Calculated properties

orthorhombic Al2 Cu1 Ir1 Ru2 (F222); SCAN+rVV10; cell volume per atom: 13.8 Å3/atom
RbAu3Si (R3m), +0.5% biaxial strain in the (11-20) plane; HSE06 (remark: without LO-TO splitting); highest phonon wavenumber at q = 0 (without LO–TO splitting): 300 cm⁻¹
tetragonal Al5 Cu4 Ir1 (P4/m); OFR2; formation energy: -0.36 eV per atom
orthorhombic As1 Ga4 P1 Sb2 (Pmm2); LDA (remark: doubtful: the gap is so narrow that the bands may be inverted); electron effective mass m*: 0.02 m0
tetragonal Cu1 Sr1 Zn1 (P4/nmm); r2SCAN+rVV10; cell volume per atom: 23.0 Å3/atom
hexagonal TaB<sub>2</sub>; r2SCAN; average DOS within approximately ±0.4 eV of the Fermi level: 0.321 states/eV per atom; direction-averaged Drude plasma frequency: 9.376 eV; in-plane Drude plasma frequency: 9.240 eV; free-carrier plasma energy in the c direction: 9.641 eV; ⟨ρλ⟩ (orientational average): 5.705 10⁻¹⁶ Ω m²; product of resistivity and electron mean free path in the ab plane: 5.792 10⁻¹⁶ Ω m²
hexagonal C2 P1 S1 Ti4 (P-6m2); SOGGA11; formation energy: -1.34 eV per atom
trigonal Al2 Ba1 Si2 (P-3m1); HSE06; average DOS within approximately ±0.2 eV of the Fermi level: 0.066 states/eV per atom
orthorhombic Cu2 Hg1 Se2 Sn1 Te2 (Fmm2); r2SCAN+rVV10; average DOS within approximately ±0.2 eV of the Fermi level: 0.078 states/eV per atom
GaAl2P3 (Immm); SCAN; average DOS within approximately ±0.2 eV of the Fermi level: 0.397 states/eV per atom
tetragonal In2 P1 Sb1 (P-4m2); r2SCANh; calculated VBM–CBM gap: 0.49 eV
zinc-blende InP (F-43m); PBEsol; mean phonon thermal conductivity κ<sub>ph</sub> at a temperature of 300 K: 66.66 W/m·K; isotropic average of the lattice thermal conductivity tensor at 300 K in the absence of isotopic disorder: 67.39 W/m·K; vs experiment: thermal conductivity = 68 W/(m K) (zincblende, 298 K)
tetragonal Ba2 F1 H1 I2 (P-4m2), +0.8% strain applied along the [110] axis; optPBE-vdW; cell volume per atom: 29.6 Å3/atom
tetragonal Pt1 Ta7 (I4/mmm), -1.5% strain applied along the [100] axis; PBEsol; lowest optical phonon frequency at Γ (imaginary shown as negative): 103.3 cm⁻¹
LuCu4In (F-43m), +1.2% biaxial strain in the (001) plane; HSE06; cell volume per atom: 15.7 Å3/atom
orthorhombic Ca2 Ge6 Pd1 Pt1 (Amm2); r2SCAN; compression modulus: 87 GPa